Computed values

Calculations on a ferroelectric Pca2_1 Hf$_{0.5}$Zr$_{0.5}$O$_2$(001) film sandwiched between N-terminated TiN(111) electrodes under short-circuit conditions (8 cation planes thick, ordered alloy, rock-salt TiN strained to fit the film, abrupt single-domain model, polarization counted from cubic fluorite, with 1/2 O added and 1/2 H added for each outermost cation at its top interface, polarized toward the top interface, planes counted from the interface that the polarization points away from) with r2SCAN+rVV10 (remark: not checked against measurements; an electrode reconstructed) yield a DOS at the Fermi level in cation layer 7 of 3.9e-05 per eV per cation and a DOS at the Fermi level in cation layer 8 of 0.00067 per eV per cation.